(V, Li) co-doped rutile TiO2 with 3 V and 1 Li on Ti sites in 16 formula units, lowest arrangement found, stress-free, space group P1, the ideal rutile cell's axes a ≤ b by PBEsol on r2SCAN+rVV10 geometries (remark: not checked against measurements) => mean Born effective charge of Li along a 1.26 e, mean Born effective charge of Li along b 1.26 e, mean Born effective charge of Li along c 1.44 e, mean Born effective charge of O along a -2.85 e, mean Born effective charge of O along b -2.85 e, mean Born effective charge of O along c -3.38 e